Q: What does LAK on r²SCAN geometries give for an In atom (neighbours O at 2.06, 2.10, 2.10, 2.18 and 2.21 Å; nearest metal In at 3.17 Å; 4.57 Å from the defect) at an O vacancy (charge +1; the missing O was bonded to 2 In and 1 Ga; nearest metals In at 1.9 Å, In at 2.0 Å, Ga at 2.6 Å, Ga at 2.7 Å and In at 3.5 Å) in amorphous InGaZnO4 (remark: not checked against measurements; a learned potential made the glass; the isotropic part lacks core polarization)?
A: The ¹¹⁵In hyperfine tensor average (Axx + Ayy + Azz)/3 is 25.4 MHz, the ¹¹⁵In hyperfine coupling tensor principal component (smallest in magnitude) is 24.6 MHz, the ¹¹⁵In hyperfine interaction along the principal axis of second-strongest coupling is 24.8 MHz and the principal value of A(¹¹⁵In) with the largest magnitude is 27.0 MHz.